With WC, we obtain for VTi₂Si₃C₆ (P3m1) (at 6 gigapascals) a density of states within about 0.4 eV of the Fermi level of 0.299 states/eV per atom. With DFT-r2SCAN, we obtain for CsNa₂Sb (R3m) an energy of formation of -0.54 eV/atom. Calculations on KCdCrBr₆ (P312) with DFT-HSE06 yield a calculated band gap of 3.32 eV. Calculations on Sr2Ni3O5 (Immm) with BEEF-vdW yield a density of states within about 0.2 eV of the Fermi level of 0.458 states/eV per atom, a spin polarisation near the Fermi level of -19.64 % and a largest spin moment on one atom of 1.207 μB.